Calculated properties

Formula & System & Method & Remark & Result \\
\hline
H-transfer step from adsorbed CH3C(CH)C(CH2)CH3 to the Ru(0001) surface, CH3C(CH)C(CH2)CH3* → CH3C(C)C(CH2)CH3* + H* & - & rev-vdW-DF2 & - & dTS(C-H), breaking bond 1.59 Å; transition-state imaginary-mode wavenumber with immobile slab atoms, sign dropped 801 1/cm; net Bader charge on the adsorbate in the activated complex -0.71 e; ZPE correction to the forward barrier -0.10 eV \\
H_i near the a-HfO2/a-InGa3Zn2O8 interface & 1.4 Å from interface 1 in a-InGa3Zn2O8, bonded to 1 O for q = +1 and to 1 In + 1 Zn for q = -1 & HSE06 & one site in one model; one charge is only metastable; the glass itself may hold the carrier; includes a wider rearrangement of the stack; this method missed its lab check & Et − Ev (+1/-1), a-InGa3Zn2O8 3.79 eV; separation between the amorphous InGa3Zn2O8 conduction-band edge and the +1/-1 trap level, EC − Et -0.93 eV; Et − Ev (+1/-1), a-HfO2 3.27 eV; separation between the amorphous HfO2 conduction-band edge and the +1/-1 trap level, EC − Et 2.28 eV \\
polar o-phase (Pca21) ZrO2 (111) film with 5 layers of metal ions and vacuum on both sides & polar axis c, in-plane lattice relaxed, with areas as cut, with 1 × (OH⁻ added on the positive face and H⁺ added on the negative face) per 46 Å² cell & LDA on r2SCAN+rVV10 geometries & not checked against measurements & surface energy (mean of both faces, relative to the crystal and free H2O at 0 K) 0.95 J m⁻²; energy with respect to the bulk monoclinic (P21/c) phase and isolated H2O at 0 K 312.1 meV per cation; E(parent bulk) − E(monoclinic P21/c bulk) 40.1 meV per cation; reaction energy ΔE per +/− charge pair deposited on the surfaces of the adsorbate-free slab, with H2O as reactant (negative if downhill) -2.852 eV \\
aluminum–xenon neutral-atom pair in isolation & zero of energy at infinitely separated atoms, lowest electronic state obtained & scalar-relativistic PBE0 & not checked against measurements & potential energy of interaction with the atoms 0.6 Å apart 788.8 eV; potential energy of interaction with the atoms 0.7 Å apart 485.8 eV; potential energy of interaction with the atoms 0.8 Å apart 303.4 eV; potential energy of interaction with the atoms 0.9 Å apart 197.1 eV; potential energy of interaction with the atoms 1 Å apart 133.9 eV; potential energy of interaction with the atoms 1.1 Å apart 94.24 eV \\